Calculated properties

HSE06 gives BaSrCo4O8 (#147) (+3% uniaxial strain along [0001], other dimensions held) a net magnetic moment of 0.00 μB/atom. PBEsol gives Pb2MgSe3 (#71) a volume of 25.8 Å³/atom. rev-vdW-DF2 gives CuP2MoSe6 (C2/c) a largest spin moment on one atom of 2.039 μB and an energy relative to the C2 order of 0.060 meV/atom. SevenNet-0 (machine-learned potential) gives Ni9Cd3CN2 (#164) a shear modulus (Hill average) of 46.73 GPa, a Young's modulus (Hill average) of 129.7 GPa, an elastic constant C11 of 251.6 GPa, an elastic constant C12 of 158.8 GPa, an elastic constant C13 of 166.5 GPa and an elastic constant C33 of 244.2 GPa. OFR2 gives SnV2S6 (#12) (no spin) (remark: doubtful: it includes the strain energy of another functional's geometry) an energy relative to the ferromagnetic start of 84.49 meV per V atom. LDA+U predicts that Mg7MnO8 (P4/mmm) has a largest spin moment on one atom of 4.123 μB. r2SCAN gives Sr2Hf2ZrO8 (#12) a hole mass (harmonic mean over directions) of 2.474 m_e. r2SCAN+rVV10 gives Hf3Zr3PtSb2 (#189) a formation energy of -0.82 eV/atom.